WFeB [Fmmm, #69] by GGA-PBEsol (remark: doubtful: it includes the strain energy of another functional's geometry) => heat of formation -0.2 eV atom⁻¹